First-principles data

An O atom (bonded to 1 In and 3 Zn; 3.56 Å from the defect) at interstitial H (charge -1; as a hydroxyl; nearest metals Zn at 2.3 Å, In at 2.6 Å, In at 2.7 Å, In at 3.0 Å and In at 3.0 Å) in amorphous multicomponent oxide with In, Ga and Zn cations in a mole ratio of 2:1:1 was studied in r²SCAN (remark: not checked against measurements; a learned potential made the glass; it may ionize in a larger cell; metals trap two of the electrons, and in HSE06 such forms are almost never as stable as charge +1; without the cell's charged background, about 0.2 eV higher per unit of positive charge; with the core hole its sign may differ), where its initial-state O 1s binding-energy shift (relative to its element's mean in the defect-free film) equals 0.01 eV and its initial-state O 1s binding-energy shift (relative to the same atom without the defect) equals 0.01 eV.
Within r²SCAN, an O atom (bonded to 4 In; 2.60 Å from the defect) at an O vacancy holding one H (charge +1; as H on metal; the missing O was bonded to 4 In; nearest metals In at 1.9 Å, In at 2.3 Å, In at 2.3 Å, In at 2.4 Å and In at 3.8 Å) in amorphous multicomponent oxide with In, Ga and Zn cations in a mole ratio of 5:1:6 (remark: not checked against measurements; a learned potential made the glass; without the cell's charged background, about 0.2 eV higher per unit of positive charge; with the core hole its sign may differ) is found to have an initial-state O 1s binding-energy shift (relative to its element's mean in the defect-free film) of 0.50 eV and an initial-state O 1s binding-energy shift (relative to the same atom without the defect) of 0.42 eV.
Within r²SCAN, an O atom (bonded to 1 In, 1 Ga and 1 Zn; 3.66 Å from the defect) at an O vacancy (charge 0; the missing O was bonded to 2 In and 1 Ga; nearest metals In at 1.4 Å, Ga at 1.7 Å, In at 2.2 Å, Ga at 3.7 Å and Ga at 3.7 Å) in amorphous InGaZnO4 (remark: not checked against measurements; a learned potential made the glass; with the core hole its sign may differ) is found to have an initial-state O 1s binding-energy shift (relative to its element's mean in the defect-free film) of -0.24 eV and an initial-state O 1s binding-energy shift (relative to the same atom without the defect) of 0.00 eV.
An O atom (bonded to 3 In and 1 Ga; 3.10 Å from the defect) at interstitial H (charge -1; as a hydroxyl; nearest metals In at 2.4 Å, In at 2.5 Å, Ga at 2.8 Å, In at 2.9 Å and In at 3.0 Å) in amorphous In-Ga oxide (In:Ga = 1:1) was studied in r²SCAN (remark: not checked against measurements; a learned potential made the glass; it may ionize in a larger cell; metals trap two of the electrons, and in HSE06 such forms are almost never as stable as charge +1; includes a lasting rearrangement of the glass; without the cell's charged background, about 0.2 eV higher per unit of positive charge; with the core hole its sign may differ), where its initial-state O 1s binding-energy shift (relative to its element's mean in the defect-free film) equals 0.03 eV and its initial-state O 1s binding-energy shift (relative to the same atom without the defect) equals -0.02 eV.